TaWMo2S8 [No. 156] by rVV10 -> elastic modulus C33 58.51 GPa, elastic modulus C44 11.65 GPa, Poisson's ratio (Hill) 0.258